formula; symmetry; functional; ΔE_f [eV/atom]
BaIn2Sb2; P63/mmc; r²SCAN; -0.68
Hf2TiO6; Pca21; HSE; -3.46
(C4H8S2)(C2I2); C2/m; r2SCAN+D4; 0.13
CaLu2Ag2S5; Cm; r²SCAN; -1.68
Fe3Al3O6(BO3)2; P21/m; r²SCAN; -2.48
Ti3Ru4Rh2Sb3; P-3m1; r²SCAN; -0.49
europium(II) phosphate; R-3m; GGA-PBE; -2.42
CrSiB; Cmcm; GGA-PBE; -0.28
Tl2Hg3Se3S; Cc; HSE06+D3; -0.32
ThGeO4; I41/amd; HSE; -2.90
CsKCd2F6; Pmc21; r2SCAN+rVV10; -2.74
LiHfZr3Cl4; R-3m; r2SCAN+D4; -1.36
Hf2Zr3Au3B; P63/mcm; GGA-PBE; -0.55
YSc3(BO3)4; R32; r²SCAN; -3.28
KNa2Cu3As2; R-3m; GGA-PBE; -0.33
MnFeIr2; I4/mmm; r²SCAN; -0.28